DFT results

formula & case & method & remark & ⁷¹Ga C_Q [MHz] & quadrupolar asymmetry \\
\hline
amorphous form of InGaZnO4 & Ga atom (neighbours O at 1.88, 1.92, 1.97 and 2.05 Å; H at 1.63 Å; nearest metal Zn at 2.97 Å; 1.63 Å from the defect) at an O vacancy holding one H (charge -1; as H on metal; the missing O was bonded to 2 Ga and 1 Zn; nearest metals In at 2.0 Å, In at 2.1 Å, In at 2.4 Å, Ga at 2.8 Å and Ga at 3.5 Å) & DFT (r2SCAN) & such values missed their lab check; a learned potential made the glass; it may ionize in a larger cell; metals trap two of the electrons, and in HSE06 such forms are almost never as stable as charge +1 & -25.5 & 0.30 \\